Simulation summary

We ran PBE0-D3(BJ)//ωB97X-D3(BJ) on the gas-phase ion-pair formation e⁻ + Se(NMe2) → Se⁻ + NMe2⁺ (rearranged) + e⁻ (remark: not checked against measurements) and found that its thermochemical reaction threshold ΔE(0 K) is 6.41 eV. We ran ωB97M-V/SMD//B3LYP-D4 with no outer waters on [Cu(C6H5N3)2(H2O)]⁺ dissolved in water (T-shaped, singlet, ligand bound by 2 ring N, protonated at ring N ×2; ligand, in any protonation state: benzotriazole) and found that its HOMO energy is -9.044 eV, its LUMO energy level (E_LUMO, potentially a diffuse state) is 0.168 eV, its ΔG_solv (implicit solvent) is -215.4 kJ mol⁻¹ and its dipole moment (origin at the center of mass) is 2.45 D. We ran hybrid DFT (HSE06) on an O atom (bonded to 1 Ga at 1.81 Å, 1 Al at 1.83 Å and 1 Mg at 1.94 Å; bonded to the added Mg; 0.3 Å into the amorphous Al2O3 from the interface) at a Ga dangling bond (backed by two As and one O) with Mg in place of the Ga (charge +2; 0.2 Å into the amorphous Al2O3 from the interface) in a stack of Al2O3 on the Ga-terminated (001) face of GaAs (remark: one small model of the interface; includes a wider rearrangement of the stack; atoms move off their sites; the defect has rebonded away from its first site) and found that its ground-state intrinsic atomic orbital charge q_IAO of O is -1.00 e. We ran DD-r²SCAN on Ti-site Hg (HgTi) in rutile TiO2 (N↑ − N↓ equivalent to 1 μB at q = +1 and 0 μB at q = 0) (remark: one charge is never the lowest (negative U); depends on the cell's size; such values missed their lab check) and found that its vertical emission energy for radiative capture of an electron by the defect in charge state +1 is 1.64 eV and its E_opt (vertical), electron photoionization to the conduction band from charge 0 is 3.39 eV. We ran DFT (PBEsol) on a single Ga adatom on Au(111) (remark: the same calculation in r2SCAN+rVV10 missed its lab check on metal adatoms) and found that its E_ads (vs. isolated atom, negative = bound) is -3.165 eV. When the protolytic elimination of HCl from SnCl2 + H2O2 to form Sn(OOH)Cl in the gas phase is calculated with r²SCAN-D4//ωB97X-D3(BJ), the heat of reaction ΔH at 298 K is 41.4 kJ mol⁻¹. We ran ωB97M-V//ωB97X-D3(BJ) on the metathesis reaction SiCl2(CH2CH3)2 + Zn(C2H5)2 → SiCl(CH2CH3)3 + Zn(C2H5)Cl in the gas phase (remark: not checked against measurements) and found that its heat of reaction ΔH at 298 K is -68.0 kJ mol⁻¹, its Gibbs free energy of reaction at 100 °C and 1 bar is -65.8 kJ mol⁻¹, its Gibbs free energy of reaction at 200 °C and 1 bar is -65.3 kJ mol⁻¹, its Gibbs free energy of reaction at 300 °C and 1 bar is -64.8 kJ mol⁻¹ and its Gibbs free energy of reaction at 400 °C and 1 bar is -64.3 kJ mol⁻¹. When H-terminated diamond(100)-(2×1), one H per dimer atom, at an adsorbed HCl density of 1.0 per nm² (surface area of 1.01 nm² per cell) is calculated with rev-vdW-DF2//r²SCAN+rVV10 (remark: a rebuilt layer, which a real surface needn't reach; r2SCAN+rVV10 missed its lab check on level shifts), the ΔE_vac vs. the unmodified surface (referenced to the potential deep in the slab) is 0.33 eV. When an ordered monolayer of the amine C4H11N (R-NH2 → RNH2*, R = butyl) on bare w-ZnO(10-10) (packing density 4.47 molecules/nm², 3 per supercell) is calculated with rev-vdW-DF2 (remark: this kind of calculation missed its lab check; such tilts were far too large), the tail tilt ⟨θ⟩ from the surface normal is 49.3 degrees. We ran LAK on r²SCAN geometries on an O atom (bonded to 3 Ga; 2.95 Å from the defect) at an O vacancy holding two H (charge +2; as one H on metal and a hydroxyl; the missing O was bonded to 3 Ga; nearest metals Ga at 1.8 Å, Ga at 1.8 Å, Ga at 2.3 Å, Ga at 2.9 Å and Ga at 3.3 Å) in Ga2O3 (amorphous) (remark: such values missed their lab check; a learned potential made the glass) and found that its ¹⁷O quadrupole coupling constant (C_Q) is -4.00 MHz. We ran r²SCAN+rVV10 on the reaction O-Zr(C5H5)(NMe2)2* + H2O → O-Zr(C5H5)(NMe2)(OH)* + HNMe2 (co-reactant's ligand exchange; following O-H* + ZrCp(NMe2)3 → O-Zr(C5H5)(NMe2)2* + HNMe2; the grafted Zr is bonded to two O of the surface) on a-InGaZnO4 with 6.9 OH/nm² (A = 1.16 nm² per surface cell) (remark: one patch of a glass that a learned potential made; the saddle may be that of another motion) and found that its ΔZPE‡ (transition state minus adsorbed state) is -0.05 eV and its zero-point vibrational energy (ZPVE) correction to the TS energy, relative to the separated reactants is 0.07 eV. When a La–vacancy defect pair (LaHf–VO) in monoclinic HfO2 [P21/c] (lowest-energy configuration for each charge state) is calculated with DFT (r2SCAN) (remark: the supercell may bias an open shell's anisotropy; not checked against measurements), the strain derivative of the formation energy in charge state 0 under tensile biaxial strain in the (001) plane is -151 meV/% and the strain derivative of the defect formation energy under uniaxial tension along [100], charge state 0 is -42 meV/%. When Ir(C2H4)2(acac) adsorbed on Ir(111) precovered with 7.4 O per nm² (1.61 nm² cell, acac: acetylacetonate) is calculated with RPBE//rev-vdW-DF2 (remark: the same calculation in rev-vdW-DF2 missed its lab check on clean surfaces), the ΔE_ads (negative for stable adsorption) is 1.66 eV. When HCO adsorbed on Rh(111) precovered with 1.3 hfac per nm² (1.57 nm² cell, hfac: hexafluoroacetylacetonate) is calculated with rev-vdW-DF2, the shortest C–Rh bond length between adsorbate and surface is 2.07 Å, the shortest O–Rh bond length between adsorbate and surface is 2.07 Å, the internal C-H bond length of the adsorbate is 1.11 Å and the internal C-O bond length of the adsorbate is 1.29 Å. When a Cl–Ge defect pair (ClO–GeZr) in m-ZrO2 (charge 0, spin 1/2, on the O site with 3 Zr at a mean 2.09 Å, about C1 symmetry, nucleus: Ge with 4 O at 1.82 to 2.16 Å and 1 Cl at 2.43 Å, part of the defect and with the most spin) is calculated with DD-PBE0 on HSE06 geometries (remark: this charge is never the stable one), the Voronoi spin population of the atom is 0.433 electrons. When P on Si's site next to a vacancy of Zr in ZrSiO4 [I41/amd] (charge 0, spin 1/2, about C1 symmetry, nucleus: Si with 4 O at 1.60 to 1.70 Å, 1.7 Å from the atom with the most spin) is calculated with DD-PBE0 on HSE06 geometries (remark: this charge is never the stable one; the isotropic part lacks core polarization), the Si-29 contact hyperfine constant is 32.8 MHz and the ²⁹Si anisotropic hyperfine parameter b (with A∥ = a + 2b) is -1.02 MHz.